[r2SCAN] Cl segregated at the Σ5 (310)[001] symmetric tilt grain boundary in bcc W, area per solute atom of 0.79 nm² (remark: this method missed its lab check): E_seg,min (from a bulk W substitutional site, negative if bound) = -2.34 eV